Calculations on rutile TiO₂ codoped with 1 Be_Ti and 2 Sb_Ti per 8 f.u. (energetically most favorable arrangement found, stress-free (P1), referred to the ideal rutile cell with a ≤ b) with PBEsol (remark: not checked against measurements; the rutile cell is partly reconstructed; undoped rutile TiO2 comes out much too soft; includes local shifts around the defects) yield an average Ti polar off-centering along a of 0.073 angstrom, a mean Ti polar displacement along the b axis of 0.051 angstrom and a polar displacement parallel to c averaged over titanium sites of 0.060 angstrom. With r2SCAN + Boltzmann transport with a constant mean free path, we obtain for D024 HfPd3 (P63/mmc) (r2SCAN structure) (remark: this method missed its lab check; a component's sign depends on the scattering that is assumed; the bands' parts of the mean Hall coefficient nearly cancel, so unequal scattering could change even its sign) a 295 K ordinary Hall coeff. (low field, B along a, − for electrons, + for holes) of -2.72 ×10⁻¹⁰ m³/C, a 295 K low-field ordinary Hall coefficient (B along c, electrons negative, holes positive) of 16.3 ×10⁻¹⁰ m³/C and an ordinary Hall coefficient R0 in the weak-field limit at 295 K, averaged over directions (negative for electron-like carriers) of 3.62 ×10⁻¹⁰ m³/C.